Simulation summary

compound  symmetry  method  result
MoPt3  Pmmm  DFT-PBEsol  lowest optical phonon at the zone centre (negative if imaginary) 89.34 cm⁻¹
trigonal CaCd$_5$P$_4$  P$\bar{3}$m1  DFT-r2SCAN  formation energy -0.4 eV/atom
CaRu2Al3  P4/mmm  HISS  calculated band gap 0.0 eV
tetragonal Rb$_2$GeF$_4$Br$_2$  I4/mmm  HSE12s  volume 25 Å³/atom